Simulation summary

AM05 gives Co3NiSi4Yb2 in C222 (remark: doubtful: it includes the strain energy of another functional's geometry) an energy of mixing from YbNi2Si2 and YbCo2Si2 in the I4/mmm structure of 6.929 meV/atom.